Ta2W3Ru2 (R-3m, rhombohedral) / PBEsol / ΔEf -0.02 eV/atom
Bi2Sb2S3Te3 (R-3m, rhombohedral) / TM (remark: doubtful: it includes the strain energy of another functional's geometry) / ΔEf -0.28 eV/atom
PtCuGa2 (I-4m2, tetragonal) / SCAN+rVV10 / ΔEf -0.40 eV/atom
CdZn5O6 (C222, orthorhombic) / r2SCAN+D3(BJ)-ATM (remark: doubtful: it includes the strain energy of another functional's geometry) / ΔEf -1.54 eV/atom
ZnCdSn2P3Sb (P1, triclinic) / PBEsol / ΔEf -0.08 eV/atom
Ni2TaPO7 (Cm, monoclinic) / HSE06 (remark: not the ground state) / ΔEf -2.21 eV/atom
TiNb2Si2 (P4/mbm, tetragonal) / PET-MAD-S 1.6 (machine-learned potential) / ΔEf -0.80 eV/atom
CrPt (P4/mmm) / MACE-MPA-0 (machine-learned potential) (remark: not the ground state) / ΔEf -0.15 eV/atom
Al4SbAs3 (Pm-3m, cubic) / PET-OMat-S (machine-learned potential) / ΔEf -0.07 eV/atom
Hf2TiS3Se3 (R3, rhombohedral) / vdW-DF3-opt2 / ΔEf -1.48 eV/atom
TaRu3RhAl3 (Amm2, orthorhombic) / optB88-vdW (remark: doubtful: it includes the strain energy of another functional's geometry) / ΔEf -0.76 eV/atom
CsAgC2 (P42/mmc, tetragonal) / PET-MAD-S 1.6 (machine-learned potential) / ΔEf 0.27 eV/atom
AlGa3SnSb2Te (Cm, monoclinic) / PBEsol / ΔEf -0.11 eV/atom
KScO2 (P63/mmc, hexagonal) / r2SCAN+D3(BJ)-ATM / ΔEf -3.08 eV/atom
CdZn5S4Te2 (Cm, monoclinic) / PBEsol+D3 (remark: doubtful: it includes the strain energy of another functional's geometry) / ΔEf -0.52 eV/atom
Ba2SiS4 (P21/m) / PET-OMat-S (machine-learned potential) / ΔEf -1.63 eV/atom
Ga2AlTe3 (C2/m) / rVV10 / ΔEf -0.36 eV/atom
W3Co (Pm-3n, cubic) / SCAN (remark: doubtful: it includes the strain energy of another functional's geometry) / ΔEf 0.18 eV/atom
Ti3RuZnCd (I4/mmm, tetragonal) / r2SCAN / ΔEf -0.29 eV/atom
KLi2F3 (I4/mmm, tetragonal) / HSE06 / ΔEf -2.97 eV/atom
BaCuAl2 (R-3m, rhombohedral) / r2SCAN / ΔEf -0.25 eV/atom
Pb4SiGe5 (Cm, monoclinic) / PET-OMat-S (machine-learned potential) / ΔEf 0.24 eV/atom
Ca2LaAlN (P4/mmm, tetragonal) / r2SCAN+SOC / ΔEf -0.74 eV/atom
TaNbAsSb (Pmm2, orthorhombic) / vdW-DF3-opt1 / ΔEf -0.31 eV/atom